Simulation summary

Within PBEsol, orthorhombic ordered AlAs₀.₅Sb₀.₅ (Pmc2₁, No. 26) is found to have a cell volume per atom of 26.0 A^3/atom. Within r2SCAN, the (110) surface plane of Heusler SnPd₂Hf (9.2 Å slab) is found to have a N(E) within ~0.2 eV of E_F of 0.540 states/eV per atom. Within r2SCAN, Sb substituting for Se (site 2 of 2) in CdZnSeTe (I212121) (1 in 8) (remark: doubtful) is found to have a substitutional energy of 2.06 eV. Within PBEsol, a neutral Ge vacancy in La6SnGe (P4/mmm) (32-atom cell) is found to have a N(E) within ~0.4 eV of E_F of 1.213 states/eV per atom. Within optB88-vdW, tetragonal TiTaSi (titanium tantalum silicide) (I4/mmm, No. 139) is found to have a N(E) within ~0.4 eV of E_F of 0.619 states/eV per atom. Within PBEsol, trigonal Hf₂ZrTiN₄ (hafnium zirconium titanium nitride) (P3m1, No. 156) is found to have a minimum optical phonon frequency ω_min at the Γ point (imaginary modes negative) of 99.68 1/cm. orthorhombic Sb₄SiSe₄S₄ (Imm2, No. 44) was studied in MS2, where its optical transition energy (median) equals 3.550 eV and its Sb₄SiSe₈–Sb₄SiS₈ mixing energy (F4̄3m endmembers as reference) equals 4.077 meV/atom. trigonal intermetallic NbMoCo₄ (P3̄m1, No. 164) was studied in HSEsol (remark: doubtful), where its net spin moment equals 1.43 μ_B/atom. A neutral La vacancy in LaSc2Zn (P4/mmm) (32-atom cell, from the pure elements) was studied in r2SCAN+D3(BJ), where its formation energy equals 1.85 eV. Within r2SCAN, the (010) surface plane of monoclinic Lu₂Si₂O₇ (P2₁/c, No. 14) (15.9 Å slab) is found to have a valence band maximum below the vacuum level of 7.01 eV. The (10-11) surface of Cu7In6 (R-3m) (8.9 Å film) was studied in r2SCAN+D3(BJ)-ATM, where its workfunction equals 4.26 eV. Within HSE12, the (110) surface plane of monoclinic Ba₂Sn₃O₈ (barium tin oxide) (C2/m, No. 12) (11.4 Å slab) is found to have a computed smallest direct gap of 4.147 eV. Within PET-OMat-S (machine-learned potential), CoRhNi6Cu6 (Pm) is found to have a heat of formation of 0.03 eV atom⁻¹. Within r2SCAN+D3(BJ), a sheet of SbGaTe3 (P21/m) (1 layer) is found to have a valence band maximum below the vacuum level of 4.90 eV. Within r2SCAN, the (010) surface plane of monoclinic WTi₂VC₄ (tungsten titanium vanadium carbide) (C2/m, No. 12) (7.5 Å slab) is found to have a surface energy σ of 3.35 J/m2. Within PET-OMat-S (machine-learned potential), cubic ordered CoSi₀.₅Ge₁.₅ (Pn3̄m, No. 224) is found to have a heat of formation of -0.19 eV atom⁻¹. The (100) surface plane of orthorhombic intermetallic CaPdBi (Pnma, No. 62) (7.4 Å slab) was studied in r2SCAN, where its surface energy σ equals 0.88 J/m2. La substituting for Ba (14-fold site) in Ba5P4 (Cmce) (1 in 20) was studied in r2SCAN+D4, where its net spin magnetic moment per cell equals 1 μB and its largest local spin magnetic moment μ_spin equals 0.250 μB. The (100) surface plane of tetragonal RaPo₃ (P4/mbm, No. 127) (4.1 Å slab) was studied in PBEsol, where its EA equals 3.78 eV. Within PBEsol, a neutral Ca vacancy in CaCu2Zn2 (I4/mmm) (25-atom cell, from the pure elements) is found to have a formation energy of 3.29 eV. Within TM, neutral interstitial oxygen (Oᵢ) in trigonal Nb₆SnS₈ (niobium tin sulfide) (P3̄, No. 147) (supercell of 30 atoms) is found to have a N(E) within ~0.4 eV of E_F of 0.261 states/eV per atom. The neutral fluorine self-interstitial (Fᵢ) in rhombohedral PtNiF₂ (platinum nickel fluoride) (R3̄m, No. 166) (supercell of 36 atoms) was studied in r2SCAN, where its largest atomic shift in the host crystal equals 0.284 angstrom. Within HSE06, the (101) surface plane of tetragonal ordered NbW₀.₈Mo₀.₂ (P4/mmm, No. 123) (9.4 Å slab) is found to have a computed band gap of 0.00 eV. Within r2SCAN, rhombohedral Pd₃NiSe₆ (palladium nickel selenide) (R3, No. 146) (remark: doubtful) is found to have a N(E) within ~0.4 eV of E_F of 0.481 states/eV per atom. A neutral barium vacancy defect (VBa) (site 2 of 2) in trigonal Ba₃Sc₂BiO₉ (barium scandium bismuth oxide) (P3̄m1, No. 164) (30-site supercell, all Δμ = 0 relative to the elemental phases) was studied in r2SCAN, where its formation energy equals 10.38 eV. Within r2SCAN, Ca6Ir6AlGa2 (Immm) is found to have an Al–neighbour distance averaged over the 4 closest atoms of 2.518 angstrom. Within HSE06, hexagonal Hf₃Cu₄Si₂ (hafnium copper silicide) (P6̄2m, No. 189) (remark: doubtful: it includes the strain energy of another functional's geometry) is found to have a heat of formation of -0.51 eV atom⁻¹. Within PBEsol, hafnium on the lanthanum site (HfLa) in orthorhombic Sr₂La₂O₅ (strontium lanthanum oxide) (Cmce, No. 64) (site fraction 1/8) is found to have a substitutional energy of 1.62 eV. trigonal ordered In₀.₇₅Al₀.₂₅Sb (P3m1, No. 156) was studied in RS-DDH, where its computed largest gap near E_F equals 0.447 eV and its computed HOMO-LUMO gap equals 0.447 eV. Within r2SCAN, the (110) surface plane of cubic intermetallic TiFe₂Ga (Fm3̄m, No. 225) (4.1 Å slab) is found to have a N(E) within ~0.2 eV of E_F of 0.700 states/eV per atom, a DOS spin polarization near E_F of -60.39 % and a largest local spin magnetic moment μ_spin of 2.410 μB. The (100) surface plane of orthorhombic ordered Mg₀.₅Zn₀.₅Se (Pmn2₁, No. 31) (4.1 Å slab) was studied in HLE17, where its EA equals 3.86 eV. Within PBEsol, tetragonal intermetallic CaAg₂Ga₂ (P4/nmm, No. 129) is found to have a bulk elastic modulus of 67 GPa.